{"formula": "short-circuited Mo(110)/Hf₀.₅Zr₀.₅O₂(001)/Mo(110) capacitor with a polar Pca2_1 film", "case": "8 cation planes thick, ordered alloy, bcc Mo strained to fit the film, abrupt single-domain model, polarization counted from cubic fluorite, with 1/6 O removed for each outermost cation at its top interface, polarized away from the top interface", "xc": "RPBE on r2SCAN+rVV10 geometries", "remark": "not checked against measurements", "Ez in the film (+z along the out-of-plane polarization) [MV/cm]": -1.4}
{"formula": "initially bare AlN(10-10), after adsorbing 3.2 HF per nm²", "case": "0.93 nm² cell", "xc": "r2SCAN+rVV10", "nbb,broken per simulation cell": 0.0}
{"formula": "tetragonal P42/nmc ZrO₂ with Si substituting 6.25% of the cations", "case": "film constrained in plane to the (001) net of the polar phase, biaxially strained by +1%, own lowest-energy orientation, alloy modeled by one Zr₃₀Si₂O₆₄ SQS", "xc": "DFT-LDA", "remark": "not checked against measurements; the tetragonal cell is distorted, and is tetragonal only on average", "shortest pseudocubic lattice parameter [Å]": 4.982, "median of the three pseudocubic lattice parameters [Å]": 5.054, "largest pseudocubic lattice parameter [Å]": 5.289}
{"formula": "amorphous HfO₂ surface bearing 6.7 OH groups per nm²", "case": "reaction O-H* + Hf(MeCp)2Me2 → O-Hf(MeCp)2Me* + CH4 (Hf(MeCp)2Me2 = dimethylbis(methylcyclopentadienyl)hafnium) at a full inhibitor layer of bis(dimethylamino)dimethylsilane (bound by SiMe2(NMe2)2 + H* → SiC4H12N* + C2H7N; 1.7 per nm²), supercell area of 1.19 nm²", "xc": "r2SCAN+rVV10", "remark": "not checked against measurements; one patch of a glass that a learned potential made", "ΔE‡ relative to the separated reactants [eV]": 1.02, "shift of the transition-state energy by the inhibitor, inhibited less uninhibited surface, each at its best site [eV]": 1.53, "reaction energy to the adsorbed products, relative to the separated reactants [eV]": -1.59, "ΔE_rxn (separated reactants → separated products) [eV]": -1.29}
{"formula": "the gas-phase ion-pair formation e⁻ + SiMe3(dmae) → SiMe3⁻ + dmae⁺ (rearranged) + e⁻", "case": "dmae: 2-dimethylaminoethoxo", "xc": "B2GP-PLYP-D3(BJ)//ωB97X-D3(BJ)", "remark": "not checked against measurements", "reaction threshold energy from thermochemistry at 0 K [eV]": 9.04}
{"formula": "bare buckled-dimer Si(100)-p(2×2) + Cl (1.7 nm⁻²)", "case": "recoil ejection of SiCl from the surface, outward momentum normal to the surface imparted to the entire SiCl moiety, attached via 3 Si–Si bonds with its Si lying 1.93 Å beneath the topmost atom, 1.18 nm² simulation cell, 0 K", "xc": "r2SCAN+rVV10 on r2SCAN geometries", "remark": "the same calculation in r2SCAN missed its lab check on differences between elements' cohesive energies", "neutral SiCl removal energy at frozen geometry [eV]": 6.24}
{"formula": "the reaction BHOC(CH3)(CHC(CH3)(O))* → BOC(CH3)(CHC(CH3)(O))* + H* on Mo(321)", "xc": "r2SCAN+rVV10//rev-vdW-DF2", "remark": "the same calculation in rev-vdW-DF2 missed its lab check", "forward activation barrier from the adsorbed reactant [eV]": 0.20}
{"formula": "elementary step MoOBr₄* + * → MoBr₄* + O* on tetragonal MoSi₂(112) with Si termination", "xc": "harmonic transition-state theory on optB88-vdW//rev-vdW-DF2", "remark": "the same calculation in rev-vdW-DF2 missed its lab check on barriers; a lower path, on which other bonds change too, may exist; only an estimate, as no saddle converged", "lg(k_rev/s⁻¹) at 300 °C, site-normalised, unit coverages": 7.4, "log10 of the reactive sticking coefficient at 300 °C": 0.0}
{"formula": "NH2 adsorbed on Ru(0001) precovered with 1.9 chd per nm²", "case": "1.59 nm² cell, chd: 1,3-cyclohexadiene", "xc": "r2SCAN+rVV10//rev-vdW-DF2", "remark": "the same calculation in rev-vdW-DF2 missed its lab check on clean surfaces", "formation energy ΔEf with respect to gaseous NH₃ and H₂ [eV]": -0.60}
{"formula": "bare (111) face of copper", "case": "reaction Ru(EtCp)2 → Ru(EtCp)* + EtCp* (Ru(EtCp)2 = bis(ethylcyclopentadienyl)ruthenium) at a full inhibitor layer of benzenethiol (bound by PhSH → C6H5S* + ½ H2; 5.4 per nm²), supercell area of 1.48 nm²", "xc": "r2SCAN+rVV10", "remark": "not checked against measurements; a surface atom is drawn up, over an unknown barrier; from a constrained structure, not a true saddle", "ΔE‡ relative to the separated reactants [eV]": 3.54, "surface reaction barrier starting from the adsorbed state [eV]": 4.15, "shift of the transition-state energy by the inhibitor, inhibited less uninhibited surface, each at its best site [eV]": 3.67}
{"formula": "Zn_Ti in a-Ti₄₂C₁₇N₄₁", "case": "mean across local environments, one per site", "xc": "PBEsol on r2SCAN geometries", "remark": "not checked against measurements; a learned potential made the glass; some hops end in hardly any well; other atoms move most in some hops; some hops differ from the host atom's; sites were chosen for an easy hop of the host's atom", "difference in vacancy-mediated diffusion activation energy from Ti self-diffusion, taken as barrier difference less vacancy binding energy [eV]": -1.30}
{"formula": "O_i in amorphous InGaZnO₄", "case": "at a site where it rests at charge 0 as a peroxide ion, with O bonded to Zn at 2.05 Å, Ga at 2.07 Å, and O bonded to Ga at 1.95 Å, Zn at 2.10 Å, In at 2.28 Å", "xc": "r2SCAN meta-GGA", "remark": "a learned potential made the glass; not checked against measurements, and a related check on crystals missed; one site in one model", "(0/2−) charge transition level above the VBM [eV]": 0.29}
{"formula": "a-In₂O₃", "case": "O atom (of a hydroxyl; neighbours In at 2.23 Å (which has 6 O), In at 2.28 Å (6 O), In at 2.38 Å (6 O), In at 2.58 Å (6 O); H at 0.970 Å; 0.97 Å from the defect) at interstitial H (charge +1; as a hydroxyl; nearest metals In at 2.5 Å, In at 2.5 Å, In at 2.6 Å, In at 2.7 Å and In at 2.8 Å), broadening = 1 eV, energy calibrated to expt. ZnO peak", "xc": "LAK with a full core hole on r2SCAN geometries", "remark": "such values missed their lab check; a learned potential made the glass", "oxygen K-edge XAS onset (0.25 Mb cross-section threshold) [eV]": 533.60, "normalized first moment of the O K-edge XAS spectrum over 528–548 eV [eV]": 539.26, "energy position of peak 1 of 2 in the O K-edge X-ray absorption near-edge structure [eV]": 536.0, "O K-edge photoabsorption peak location (no. 2 of 2) [eV]": 539.6}
{"formula": "polar orthorhombic (Pca21) Hf0.5Zr0.5O2 with Gd on 12.5% of the cation sites and Ta on 12.5% of the cation sites", "case": "stress-free, one quasi-random Hf12Zr12Gd4Ta4O64 cell", "xc": "HSE06 on r2SCAN+rVV10 geometries", "remark": "not checked against measurements; 4f levels left out", "calculated band gap (counting any defect levels) [eV]": 5.19}
{"formula": "unsupported (111) nanosheet comprising 2 cationic layers of orthorhombic Pca21-Hf₀.₅Zr₀.₅O₂", "case": "both faces modified, each with 4 × (2 F replacing one O) per 45 Å² cell, Hf and Zr occupying alternate planes, polar along c", "xc": "r2SCAN+rVV10", "remark": "the same calculation in HSE06 missed its lab check; it may have no barrier to the lower form; only metastable; the k-mesh can miss a band edge", "depth of the bulk valence band maximum below the vacuum level of the positive polar face [eV]": 9.73, "IP (bulk VBM, P⁻ surface) [eV]": 10.16}
{"formula": "YAl3N4", "sg": "Cm", "case": "interstitial C, an ordered alloy", "xc": "DD-RSH-CAM", "remark": "a lower state may be missing; this method missed its lab check", "highest stable charge q [e]": 4, "lowest charge state that is stable [e]": -2}